- La5Sn3 [P63/mcm]: r2SCAN+SOC mean density of states in a window of roughly ±0.4 eV centred on EF 0.900 states/eV per atom
- ω-zirconium [P6/mmm]: GGA-PBEsol mean density of states in a window of roughly ±0.4 eV centred on EF 1.047 states/eV per atom